With DFT (r2SCAN), we obtain for a Zn atom (bonded to 4 O at 1.90 to 2.06 Å) in amorphous InGaZnO4 of low density (5.24 g/cm³) (defect-free, quenched sample 3) (remark: such values missed their lab check; a learned potential made the glass) a nuclear quadrupole coupling constant C_Q of ⁶⁷Zn of 13.3 MHz and a η_Q of 0.88.